Compound; Space group; Case; Functional; Remark; Result
SnGeTe₂; Cm; neutral vacant Te site (site 6 of 8), 48-atom cell, from the pure elements; N12; doubtful: it includes the strain energy of another functional's geometry; E_f 1.97 eV
Ti5Cu2Ni; I4/mmm; -; WC; doubtful: it includes the strain energy of another functional's geometry; mixing energy relative to Ti₅Ni₃ and Ti₅Cu₃ in the Im3̄m structure 5.967 meV/atom